- Ta₂NbGe₆ in C222: PET-MAD-S 1.6 (machine-learned potential) cell volume per atom 16.0 Å3/atom
- YSc₂InN₄(100) surface in I-4m2, slab thickness = 11.5 Å: PBEsol E_vac − E_VBM 3.76 eV
- Hf5Ga3 in P63/mcm, neutral Ga interstitial, 32-atom cell, Ga-rich: PBEsol formation enthalpy 0.09 eV
- Mg2Sn2SiGeO10 in Cm: PBE conduction-band effective mass 0.31 m0
- B1 PbS, neutral lead antisite on the sulfur site (PbS), S-rich limit, 54-atom supercell: PBE (remark: doubtful: it includes the strain energy of another functional's geometry) formation enthalpy 4.56 eV
- NiPt, film, in (100) orientation,, thickness ≈ 9 Å, indexed as {111} in the underlying cubic cell, Cu substituted for the outermost Pt: r²SCAN vacuum work function 4.77 eV
- ordered Sn₀.₂₅Ge₀.₇₅ in P3m1, neutral vacancy on the tin sublattice (VSn) (site 2 of 2), Ge-rich limit, 32-atom supercell: vdW-DF-cx (remark: doubtful: it includes the strain energy of another functional's geometry) formation enthalpy -0.02 eV
- CuI in P3m1, sheet, 2 layers: PBE+D3(BJ) theoretical lowest direct bandgap 1.823 eV; vs observed: bulk CuI (γ, F-43m): band gap = 3.1 eV (direct)